DFT results

With r²SCAN, we obtain for Ca3Cu (Pnma, No. 62) a volume of 32.6 Å³/atom.

Calculations on C40H32N2O4 (P-1, No. 2) with r2SCAN+rVV10 yield a volume of 9.4 Å³/atom.

With r²SCAN, we obtain for MgSc2Sn2 (P4/mbm, No. 127) a volume of 23.3 Å³/atom.

Calculations on La8Ge5Se (I-4) with r²SCAN yield a volume of 29.2 Å³/atom.